{"compound": "Ba2Ge", "space_group": "Pnma", "system": "+1% strain applied along the [100] axis", "method": "GGA-PBE", "maximum distance from Ba to its first-shell neighbors [Å]": 3.671, "average lateral strain [%]": -0.277}
{"compound": "zinc-blende GeC", "space_group": "F-43m", "method": "PBE+D3(BJ)", "ΔE relative to P63/mmc [meV/atom]": -507.6}
{"compound": "low quartz (silica)", "system": "-1.2% (0001) biaxial strain", "method": "GGA-PBE", "strain energy Es [meV/atom]": 1.346, "mean in-plane normal stress in the tension-positive convention [GPa]": -0.950}
{"compound": "Mo9PtNiCu", "space_group": "P4mm", "system": "+0.8% biaxial strain in the (001) plane", "method": "MACE-MPA-0 (machine-learned potential)", "strain energy Es [meV/atom]": 0.794, "mean in-plane normal stress in the tension-positive convention [GPa]": 1.006}
{"compound": "HfSiC2", "space_group": "P63mc", "method": "GGA-PBE", "calculated smallest valence-to-conduction band gap at the same k-point [eV]": 1.102}
{"compound": "Ga7Te10", "space_group": "R32", "system": "+2.4% uniaxial strain along [1-100], other dimensions held", "method": "MACE-MPA-0 (machine-learned potential)", "strain energy Es [meV/atom]": 1.976, "uniaxial stress (tension positive) [GPa]": 0.761}
{"compound": "Cu2InAlO4", "space_group": "C2/m", "system": "+1% (001) biaxial strain", "method": "GGA-PBEsol", "conduction-band effective mass [m0]": 0.51}
{"compound": "calcium hydride", "space_group": "P42/mnm", "system": "P = 16 GPa", "method": "GGA-PBE", "calculated band gap Eg [eV]": 1.4}
{"compound": "WTiSeTe3", "space_group": "P3m1", "system": "P = 3 GPa", "method": "rev-vdW-DF2", "lowest zone-center optical phonon frequency (negative if imaginary) [cm⁻¹]": 29.65}
{"compound": "Ba3Zr2SnO9", "space_group": "P4/mmm", "method": "MACE-MPA-0+D3(BJ) (machine-learned potential)", "ΔEf [eV atom⁻¹]": -3.1}
{"compound": "Ta3NbC4", "space_group": "Cmmm", "method": "GGA-PBEsol", "mean density of states in a window of roughly ±0.2 eV centred on EF [states/eV per atom]": 0.322}
{"compound": "tetragonal CsO2", "space_group": "I4/mmm", "system": "+1% biaxial strain in the (001) plane", "method": "r²SCAN", "remark": "doubtful", "shortest bond length from O to its first coordination sphere [Å]": 1.328, "maximum distance from O to its first-shell neighbors [Å]": 1.328}
{"compound": "Ga6AlAs6Sb", "space_group": "Cm", "system": "-0.8% biaxial strain in the (001) plane", "method": "GFN1-xTB (tight binding)", "mean atomic volume [Å^3/atom]": 24}
{"compound": "Na3LiNiO3", "space_group": "Cc", "method": "PBE+U", "maximum local spin moment [μ_B]": 1.610}
{"compound": "BaSrHfZrO6", "space_group": "F-43m", "method": "GGA-PBEsol", "calculated smallest valence-to-conduction band gap at the same k-point [eV]": 3.381}
{"compound": "ordered AlP0.5As0.5", "space_group": "R3m", "system": "+1.5% (0001) biaxial strain", "method": "r²SCAN", "mean atomic volume [Å^3/atom]": 22}
{"compound": "SnSb2Te4", "system": "free-standing 2D crystal, +1.5% in-plane biaxial strain", "method": "LDA", "valence band maximum below the vacuum level [eV]": 5.0}
{"compound": "GeSi2N4", "space_group": "Cc", "system": "+1.6% strain applied along the [100] axis", "method": "SevenNet-0+D3(BJ) (machine-learned potential)", "mean atomic volume [Å^3/atom]": 10}
{"compound": "ordered Sc0.5In0.5N", "space_group": "P3m1", "system": "P = 5 GPa", "method": "PET-OMat-S (machine-learned potential)", "mean atomic volume [Å^3/atom]": 15}
{"compound": "Ti6VSiC4", "space_group": "P-6m2", "method": "SevenNet-l3i5 (machine-learned potential)", "bulk modulus B0 [GPa]": 175}
{"compound": "LiGa", "space_group": "Fd-3m", "method": "GGA-PBEsol", "lowest zone-center optical phonon frequency (negative if imaginary) [cm⁻¹]": 175.9}
{"compound": "tetragonal gamma-lithium aluminum oxide", "system": "-0.8% (001) biaxial strain", "method": "PBE0@PBE", "calculated smallest valence-to-conduction band gap at the same k-point [eV]": 7.258}
{"compound": "SnGe2Se3", "space_group": "P3m1", "method": "PET-MAD-S 1.6 (machine-learned potential)", "remark": "doubtful: it relaxed to a cell whose proportions differ from the given one's by over 8%", "mean atomic volume [Å^3/atom]": 25}
{"compound": "Sr2HfSnO6", "space_group": "Fm-3m", "method": "GGA-PBE", "remark": "doubtful: it includes the strain energy of another functional's geometry", "ΔEf [eV atom⁻¹]": -2.7}